[AM05] ordered Hf0.5Zr0.5STe0.75Se0.25, 2D sheet (remark: doubtful: it includes the strain energy of another functional's geometry): energy of mixing from HfZrS2Se2 and HfZrS2Te2 as such sheets = 2.775 meV/atom
[DFT-PBE] ordered Hf0.5Zr0.5STe0.5Se0.5, 2D sheet: energy of mixing from HfZrS2Se2 and HfZrS2Te2 as such sheets = 3.082 meV/atom
[SevenNet-0 (machine-learned potential)] Hf2Zr2S4TeSe3, sheet: energy of mixing from HfZrS2Se2 and HfZrS2Te2 as such sheets = -11.40 meV/atom